| compound | space group | system | theory | result |
|---|---|---|---|---|
| CsRbOsO2F4 | Cm | -3% biaxial strain in the (001) plane | B1WC | calculated minimum direct band gap 2.892 eV |
| Co2VTiP2 | No. 115 | - | MS0 | density of states within about 0.2 eV of the Fermi energy 0.285 states/eV per atom; spin polarization near the Fermi level 89.58 %; max. atomic spin moment ms 1.114 μB |